DFT results

[r2SCAN] tetragonal Ca2CuSi3Zn4 in P-4m2: V/N = 17.4 Å3/atom
[r2SCAN] LiBaLaTeO6 in F-43m: V/N = 12.8 Å3/atom